compound & space group & method & remark & result \\
\hline
(201) Cu2MgY2 surface & P4/mbm & DFT-r2SCAN & - & work function Φ 3.42 eV \\
Au7LuO14Sc6 & P63/m & DFT-r2SCAN & - & volume 14.1 Å³ per atom \\
Th2Rh12As7 & P-3 & DFT-r2SCAN & - & volume 16.1 Å³ per atom \\
Pb2Sc14N10S3 & P-6m2 & DFT-r2SCAN & - & volume 14.1 Å³ per atom \\
C15Mg6Ta10 & Im-3m & DFT-r2SCAN & - & volume 11.5 Å³ per atom \\
(0001) Hg3N12Nb13 surface & P-6m2 & DFT-r2SCAN & - & E_surf 0.44 J/m2 \\
Pu2Y & P6/mmm & DFT-r2SCAN & with spin-orbit coupling & energy above the lowest-energy combination of other phases 64 meV atom⁻¹ \\
ordered Mg0.75Zn0.25In2S4 & P-4m2 & an optimally tuned hybrid (PBE-based) & - & tuned fraction of short-range exact exchange 24.0 %; spatial spread of the Wannier orbital on which the hybrid functional is tuned 2.58 Å² \\
CoGa3Nb6 & Amm2 & DFT-r2SCAN & - & volume 16.5 Å³ per atom \\
Br4Nb3Se8 & C2/m & r²SCAN+rVV10 & - & volume 27.8 Å³ per atom \\
ClGaMgS2 & R3m & DFT-HSE06 & - & calculated minimum direct energy gap 2.94 eV \\
(211) AcO4V surface & Pnma & r²SCAN+rVV10 & perhaps lowered by a distortion & E_surf 0.81 J/m2 \\
BeBi7NiPd15 & P1 & DFT-r2SCAN & - & volume 17.8 Å³ per atom \\
(112) AlO6Tm3 surface & P21/c & DFT-r2SCAN & - & E_surf 1.31 J/m2 \\
ordered BeGe0.5Si0.5As2 & Pc & r²SCAN+rVV10 & - & calculated minimum direct energy gap 1.21 eV \\
TbTaC2 & R-3m & DFT-r2SCAN & - & volume 13.3 Å³ per atom \\